First-principles data

We ran r²SCAN on Mo5Nb4Ta [P4/mmm, #123] and found that its lattice parameter a is 3.219 Å, its c is 16.11 Å, its calculated density is 10.27 g/cm³ and its ⟨dNN⟩ is 2.787 Å.
We ran r²SCAN on SnZnY [P6_3/mmc, #194] (-0.5% (0001) biaxial strain) and found that its lattice parameter a is 4.530 Å, its calculated density is 6.715 g/cm³ and its ⟨dNN⟩ is 2.821 Å.
When Co2IrTi3 [P-3m1, #164] (uniaxially strained by +3% along [1-100]) is calculated with PBEsol, the lattice parameter a is 4.318 Å, the c is 10.29 Å, the calculated density is 9.279 g/cm³, the ⟨dNN⟩ is 2.528 Å, the shortest center-to-vertex distance in the Ir coordination polyhedron is 2.598 Å and the longest center-to-vertex distance in the Ir coordination polyhedron is 3.087 Å.
We ran r2SCAN+D3(BJ) on MoW3S8 [Imm2, #44] (-3% (010) biaxial strain) and found that its lattice parameter a is 3.074 Å, its b is 25.04 Å, its c is 5.325 Å, its calculated density is 7.325 g/cm³, its ⟨dNN⟩ is 2.384 Å and its shortest center-to-vertex distance in the W coordination polyhedron is 2.380 Å.
We ran r2SCAN+rVV10 on MoZrTi2Se8 [C2/m, #12] and found that its lattice parameter a is 12.31 Å, its b is 7.161 Å, its c is 6.201 Å, its calculated density is 5.557 g/cm³, its ⟨dNN⟩ is 2.568 Å and its angle between the a and c axes of the conventional cell is 90.23 °.
We ran HSE06 on Be3MgGe4P8 [C2, #5] (-2.25% (001) biaxial strain) and found that its lattice parameter a is 7.305 Å, its b is 10.34 Å, its c is 7.580 Å, its calculated density is 3.422 g/cm³, its ⟨dNN⟩ is 2.199 Å and its shortest center-to-vertex distance in the P coordination polyhedron is 2.114 Å.
We ran PBEsol on BiCuO2 [P2_1/m, #11] (-0.75% (001) biaxial strain) and found that its lattice parameter a is 5.988 Å, its b is 3.558 Å, its c is 6.595 Å, its calculated density is 8.004 g/cm³, its ⟨dNN⟩ is 1.909 Å and its shortest center-to-vertex distance in the Bi coordination polyhedron is 2.187 Å.
We ran r²SCAN on RuTi2O6 [P312] (-0.75% biaxial strain in the (0001) plane) and found that its lattice parameter a is 4.891 Å, its c is 4.461 Å, its calculated density is 5.261 g/cm³, its ⟨dNN⟩ is 1.965 Å, its shortest center-to-vertex distance in the Ru coordination polyhedron is 1.980 Å and its longest center-to-vertex distance in the Ru coordination polyhedron is 1.980 Å.
When PdCs2F3Br [Amm2, #38] (-0.75% (001) biaxial strain) is calculated with HSE06, the lattice parameter a is 4.138 Å, the b is 10.62 Å, the c is 8.663 Å, the calculated density is 4.439 g/cm³, the ⟨dNN⟩ is 2.347 Å and the shortest center-to-vertex distance in the Pd coordination polyhedron is 1.969 Å.
Experimentally, unstrained Al3Pt2 (Ni2Al3 type, P-3m1) has a = 4.208, c = 5.172 Å. Experimentally, unstrained Al3Pt2 (phase not stated) has a density of 9.862 g/cm³ (phase stable below 1794 K, X-ray). We ran r²SCAN on Al3Pt2 [P-3m1, #164] (uniaxially strained by +2% along [11-20]) and found that its lattice parameter a is 4.211 Å, its c is 5.165 Å, its calculated density is 9.736 g/cm³, its ⟨dNN⟩ is 2.504 Å, its shortest center-to-vertex distance in the Pt coordination polyhedron is 2.490 Å and its longest center-to-vertex distance in the Pt coordination polyhedron is 3.000 Å.
When GeSiC [I4_1md, #109] is calculated with r²SCAN, the lattice parameter a is 3.397 Å, the c is 14.65 Å, the calculated density is 4.427 g/cm³ and the ⟨dNN⟩ is 1.985 Å.
When Ga6Al2Se5S3 [P3m1] (at 2 GPa) is calculated with HSE06+D3, the lattice parameter a is 3.648 Å, the c is 31.03 Å, the calculated density is 4.474 g/cm³, the ⟨dNN⟩ is 2.387 Å, the shortest center-to-vertex distance in the Al coordination polyhedron is 2.319 Å and the longest center-to-vertex distance in the Al coordination polyhedron is 2.484 Å.
When PtTi2HfSe8 [P2/m, #10] is calculated with r2SCAN+rVV10, the lattice parameter a is 6.249 Å, the b is 3.647 Å, the c is 12.07 Å, the calculated density is 6.646 g/cm³, the ⟨dNN⟩ is 2.561 Å and the angle between the a and c axes of the conventional cell is 90.50 °.
When CrCu3 [Pmmn] (+1% biaxial strain in the (001) plane) is calculated with PBEsol, the lattice parameter a is 4.232 Å, the b is 5.288 Å, the c is 4.380 Å, the calculated density is 8.223 g/cm³, the ⟨dNN⟩ is 2.520 Å and the shortest center-to-vertex distance in the Cu coordination polyhedron is 2.511 Å.
When SnSe2 (trigonal, P-3m1) at ambient pressure is measured, the density is 6.01 g/cm³. We ran r2SCAN+D3(BJ) on tin diselenide [R3m, #160] (pressure: 0.5 GPa) and found that its lattice parameter a is 3.782 Å, its c is 17.88 Å, its calculated density is 6.223 g/cm³, its ⟨dNN⟩ is 2.770 Å and its average of the 6 shortest interatomic distances from the Sn site is 2.771 Å.
We ran r²SCAN on PtNiCo2W2Ti2 [Cmmm, #65] (-0.5% (001) biaxial strain) and found that its lattice parameter a is 7.304 Å, its b is 7.514 Å, its c is 3.919 Å, its calculated density is 12.90 g/cm³, its ⟨dNN⟩ is 2.571 Å and its shortest center-to-vertex distance in the Pt coordination polyhedron is 2.620 Å.
We ran r²SCAN on CdSnAsP [C2] (C2 order with 67% unlike pairs) and found that its lattice parameter a is 8.390 Å, its b is 12.21 Å, its c is 5.936 Å, its calculated density is 5.209 g/cm³ and its ⟨dNN⟩ is 2.572 Å.
We ran r²SCAN on Ni7Fe6Pt [P4/mmm, #123] (pressure: 3 GPa) and found that its lattice parameter a is 2.537 Å, its c is 24.66 Å, its calculated density is 9.841 g/cm³, its ⟨dNN⟩ is 2.496 Å, its shortest center-to-vertex distance in the Fe coordination polyhedron is 2.492 Å and its longest center-to-vertex distance in the Fe coordination polyhedron is 2.537 Å.
We ran r2SCAN+D3(BJ) on C18H4Cl4As4S4 [P-1, #2] and found that its lattice parameter a is 7.149 Å, its b is 8.570 Å, its c is 9.898 Å, its calculated density is 2.424 g/cm³, its ⟨dNN⟩ is 1.455 Å and its shortest center-to-vertex distance in the H coordination polyhedron is 1.082 Å.
When Zr3S4Te2 [P3m1, #156] is calculated with r2SCAN+D3(BJ), the lattice parameter a is 3.761 Å, the c is 18.60 Å, the calculated density is 4.789 g/cm³, the ⟨dNN⟩ is 2.637 Å, the shortest center-to-vertex distance in the S coordination polyhedron is 2.539 Å and the longest center-to-vertex distance in the S coordination polyhedron is 2.587 Å.
We ran PBEsol on LiLa2AuO2Se2 [P-4m2] and found that its lattice parameter a is 4.084 Å, its c is 8.927 Å, its calculated density is 7.491 g/cm³ and its ⟨dNN⟩ is 2.502 Å.
Experiment gives U3Si (I4/mcm) a = 6.029, c = 8.687 Å (D0c type) and a density of 15.58 g/cm³ (body-centered tetragonal, X-ray diffraction). We ran r²SCAN on U3Si [I4/mcm] and found that its lattice parameter a is 5.953 Å, its c is 8.543 Å, its calculated density is 16.28 g/cm³, its ⟨dNN⟩ is 2.860 Å, its shortest center-to-vertex distance in the U coordination polyhedron is 2.821 Å and its longest center-to-vertex distance in the U coordination polyhedron is 3.188 Å.
When Si3GeSn2 [P3m1, #156] is calculated with r²SCAN, the lattice parameter a is 4.101 Å, the c is 20.62 Å, the calculated density is 4.360 g/cm³ and the ⟨dNN⟩ is 2.466 Å.
When Al5Pt2Ir3 [P4/mmm, #123] is calculated with r²SCAN, the lattice parameter a is 2.930 Å, the c is 16.14 Å, the calculated density is 13.21 g/cm³, the ⟨dNN⟩ is 2.616 Å, the shortest center-to-vertex distance in the Pt coordination polyhedron is 2.664 Å and the longest center-to-vertex distance in the Pt coordination polyhedron is 3.349 Å.
When Sn5S2SeTe2 [R-3m] (at 4 GPa) is calculated with r²SCAN, the lattice parameter a is 4.213 Å, the c is 51.02 Å, the calculated density is 6.299 g/cm³, the ⟨dNN⟩ is 2.936 Å, the shortest center-to-vertex distance in the Te coordination polyhedron is 3.084 Å and the longest center-to-vertex distance in the Te coordination polyhedron is 3.084 Å.
We ran r²SCAN on IrBa [R-3m, #166] and found that its lattice parameter a is 4.394 Å, its c is 27.15 Å, its calculated density is 7.234 g/cm³, its ⟨dNN⟩ is 2.917 Å and its closest interatomic contact involving iridium is 2.537 Å.
We ran HSE06 on InY3S6 [Cmc2_1, #36] (uniaxially strained by -2.25% along [100]) and found that its lattice parameter a is 10.44 Å, its b is 13.44 Å, its c is 6.608 Å, its calculated density is 4.110 g/cm³, its ⟨dNN⟩ is 2.568 Å and its shortest center-to-vertex distance in the S coordination polyhedron is 2.422 Å.
When Mo5Ta3 [Imm2, #44] (pressure: 4 GPa) is calculated with r²SCAN, the lattice parameter a is 3.184 Å, the b is 4.494 Å, the c is 18.04 Å, the calculated density is 13.15 g/cm³, the ⟨dNN⟩ is 2.721 Å and the shortest center-to-vertex distance in the Ta coordination polyhedron is 2.707 Å.
We ran r²SCAN on Ni4Co5Ir [P3m1, #156] and found that its lattice parameter a is 2.540 Å, its c is 20.12 Å, its calculated density is 10.65 g/cm³ and its ⟨dNN⟩ is 2.454 Å.
When Zn2Cd3Te5 [Cm, #8] (+0.8% (100) biaxial strain) is calculated with r²SCAN, the lattice parameter a is 14.96 Å, the b is 4.530 Å, the c is 11.14 Å, the calculated density is 5.618 g/cm³, the ⟨dNN⟩ is 2.711 Å and the shortest center-to-vertex distance in the Zn coordination polyhedron is 2.646 Å.
When PdCo3Fe [P-1, #2] (uniaxially strained by +0.5% along [010]) is calculated with PBEsol, the lattice parameter a is 5.674 Å, the b is 6.696 Å, the c is 6.728 Å, the calculated density is 9.739 g/cm³, the ⟨dNN⟩ is 2.456 Å and the shortest center-to-vertex distance in the Fe coordination polyhedron is 2.430 Å.
We ran PBEsol on Ag3PTe2S2 [Pc, #7] and found that its lattice parameter a is 6.667 Å, its b is 7.070 Å, its c is 10.69 Å, its calculated density is 5.569 g/cm³, its ⟨dNN⟩ is 2.328 Å and its angle between the a and c axes of the conventional cell is 127.1 °.